DFT results

According to DFT (PBEsol), TiNiSi4 (P4/mmm) ((100)-plane biaxial strain: +1.6%, cell clamped out of plane) has a phonon-limited resistivity at 300 K of 16.6 μΩ cm.